First-principles data

Ru (space group P63/mmc), in tension along [0001], other stresses relaxed; r²SCAN (remark: past the first instability in r2SCAN); spacing of the Ru-Ru neighbours stretched most by the load at 22.5% strain in tension 3.012 angstrom
RuAl (ruthenium aluminide) (space group Pm$\bar{3}$m), pure shear stress on the (123) plane in the [$\bar{1}$$\bar{1}$1] direction; r²SCAN; separation of the neighboring ruthenium atoms pulled apart most when sheared to 0% strain 2.981 angstrom; separation of the neighboring ruthenium atoms pulled apart most when sheared to 1.4% strain 3.003 angstrom; separation of the neighboring ruthenium atoms pulled apart most when sheared to 3.5% strain 3.037 angstrom; separation of the neighboring ruthenium atoms pulled apart most when sheared to 7% strain 3.096 angstrom; separation of the neighboring ruthenium atoms pulled apart most when sheared to 10.5% strain 3.157 angstrom; separation of the neighboring ruthenium atoms pulled apart most when sheared to 14% strain 3.220 angstrom